α-quartz SiO2 in P3221 by DFT (PBE) -> energy per atom referenced to the P1 structure -33.41 meV per atom
tetragonal WO$_3$ in P4/nmm by PET-OMat-S (machine-learned potential) (remark: doubtful) -> energy per atom referenced to the P1 structure -50.27 meV per atom
GeSi7 in P-43m by DFT (PBEsol) -> energy per atom referenced to the P1 structure 0.56 meV per atom
monoclinic AlSb in Cm, initial space group Cm by PET-MAD-S 1.6 (machine-learned potential) -> energy per atom referenced to the P1 structure 0.00 meV per atom